{"compound": "α-cristobalite SiO2(101) with 4.9 single silanols per nm²", "system": "reaction B-O-H* + AlMe3 → B-O-AlMe2* + CH4 (next cycle's ligand exchange; following O-H* + BCl3 → O-BCl2* + HCl and then O-BCl2* + H2O → O-BCl(OH)* + HCl and then O-BCl(OH)* + H2O → O-B(OH)2* + HCl; the grafted B is bonded to one O of the surface), 1.63 nm² cell", "method": "r2SCAN+rVV10", "remark": "charges from the smooth valence density", "q_Bader(reacting Al) at the TS [e]": 2.32, "q_Bader(reacting C) at the TS [e]": -0.55}
{"compound": "otherwise clean AlAs(110)", "system": "reaction H2(g) + CH3* → H* + CH4(g) (exchange with a surface group; the molecule's H atom bonds to the surface group's C atom, and the rest of the molecule stays on the surface) at a surface Al atom, a neighbouring As bears H, 1.36 nm² cell", "method": "r2SCAN+rVV10", "net Bader charge of the reacting Al atom at the saddle point [e]": 2.15, "net Bader charge of the reacting C atom at the saddle point [e]": -0.69}
{"compound": "RuAl(110) with 1.0 F per nm² on its terrace", "system": "etch step *RuF3 + *F → RuF4(g) (the Ru is an adatom, and takes F from the terrace), A = 1.00 nm² per surface cell", "method": "r2SCAN+rVV10", "remark": "r2SCAN+rVV10's magnetism here may be an artefact", "Bader charge of the reacting Al at the TS [e]": 1.82, "Bader charge of the reacting F at the TS [e]": -0.68}